Compound & System & Theory & Remark & Segregation energy from its most stable site in bulk W (negative if bound) (most stable site) [eV] \\
\hline
P at the Σ5 (310)[001] symmetric tilt grain boundary in bcc W & 1.26 solute atoms per nm² & r²SCAN & this method missed its lab check & -2.84 \\